Calculated properties

DFT (LDA) run on Ca2CdI6 (space group #162), nanosheet, 1 layer finished: IP = 6.9 eV
WC run on Li4OBr2 (1 0 0) (space group #139), 5.8 Å film finished: IP = 5.6 eV
TASK run on AuInTe2 (1 0 0) (space group #4), 20.5 Å film finished: IP = 5.2 eV
DFT-HSE06 run on NpSeO5, nanosheet finished: IP = 8.1 eV
DFT (LDA) run on CsSrBi (1 0 1) (space group #129), 9.6 Å film finished: IP = 2.9 eV
DFT-HSE06 run on CdZn2SSe2 (1 0 0) (space group #119), 4.0 Å film finished: IP = 6.1 eV
DFT-HSE06 run on InGeBr3 (space group R-3), (10-11) surface, 12.2 Å film finished: IP = 5.6 eV
DFT-PBEsol run on ordered Hg0.4Zn0.6S (1 0 0) (space group #44), 7.8 Å film finished: IP = 5.9 eV
optB88-vdW run on Sr2ZnPAs (1 1 0) (space group #36), 12.2 Å film finished: IP = 3.0 eV
vdW-DF run on ordered Ge0.8Si0.2 (1 0 0) (space group #12), 17.2 Å film, hydrogen-capped finished: IP = 4.6 eV
r2SCAN+rVV10 run on TaMo3ReS10 (space group #8), nanosheet, 1 layer finished: IP = 5.5 eV
DFT-r2SCAN run on Pb5SSe2Te2 (space group C2/m), (010) surface, 6.6 Å film finished: IP = 4.4 eV